{"formula": "Ca2Fe7O11", "sg": "C2/m", "case": "(102) surface", "xc": "r²SCAN+U+rVV10", "surface energy [J m⁻²]": 1.30}